Computed values

wurtzite GaN [P63mc], Ag on Ga's site, net spin 1 μB at charge -1 and 0 μB at charge -2, in a metastable form at charge -1 by r2SCAN => generalised configuration coordinate offset ΔQ between the -1 and -2 charge states 1.42 amu^½ Å, largest shift in atomic position between the relaxed -1 and -2 charge states 0.14 Å
alpha-Al2O3 [R-3c, #167], Sb(Al), total magnetic moment 1 μB for q = -3 and 0 μB for q = -4, metastable configuration at q = -4 by HISS (remark: one charge is never the lowest (negative U); an unsure charge correction) => generalised configuration coordinate offset ΔQ between the -3 and -4 charge states 3.05 amu^½ Å, largest shift in atomic position between the relaxed -3 and -4 charge states 0.23 Å
alpha-quartz SiO2 [P3221], vacancy of O, net spin 1 μB at charge +1 and 0 μB at charge 0, in a metastable form at charge 0 by DD-r2SCAN (remark: one charge is never the lowest (negative U)) => generalised configuration coordinate offset ΔQ between the +1 and 0 charge states 2.34 amu^½ Å, largest shift in atomic position between the relaxed +1 and 0 charge states 0.33 Å
monoclinic HfO2, Re(Hf), total magnetic moment 1 μB for q = -2 and 0 μB for q = -3, metastable configuration at q = -2 by HSE06 (remark: one charge is never the lowest (negative U)) => generalised configuration coordinate offset ΔQ between the -2 and -3 charge states 2.30 amu^½ Å, largest shift in atomic position between the relaxed -2 and -3 charge states 0.12 Å
4H-SiC [P63mc], B on Si's site next to a vacancy of Si, on the hexagonal site of Si and the hexagonal site of Si, net spin 1 μB at charge 0 and 0 μB at charge -1 by HSE06 (remark: the same atoms are lower as another defect; may be a broken-symmetry spin state; the spin is unsure) => generalised configuration coordinate offset ΔQ between the 0 and -1 charge states 1.37 amu^½ Å, largest shift in atomic position between the relaxed 0 and -1 charge states 0.22 Å
diamond cubic Si [Fd-3m, #227], Pt(Si), N↑ − N↓ equivalent to 0 μB at q = +2 and 1 μB at q = +1 by DD-r2SCAN => generalised configuration coordinate offset ΔQ between the +2 and +1 charge states 2.03 amu^½ Å, largest shift in atomic position between the relaxed +2 and +1 charge states 0.11 Å
β-Si3N4 [P6_3/m, #176], H(i)–C(Si), total magnetic moment 1 μB for q = 0 and 0 μB for q = -1, metastable configuration at q = -1 by HISS (remark: one charge is never the lowest (negative U); it has rearranged away from the named sites) => generalised configuration coordinate offset ΔQ between the 0 and -1 charge states 1.43 amu^½ Å, largest shift in atomic position between the relaxed 0 and -1 charge states 0.35 Å
diamond-cubic Ge, Y(Ge), N↑ − N↓ equivalent to 0 μB at q = +1 and 1 μB at q = 0 by DD-r2SCAN (remark: it has rearranged away from the named sites; one charge is never the lowest (negative U)) => generalised configuration coordinate offset ΔQ between the +1 and 0 charge states 1.13 amu^½ Å, largest shift in atomic position between the relaxed +1 and 0 charge states 0.06 Å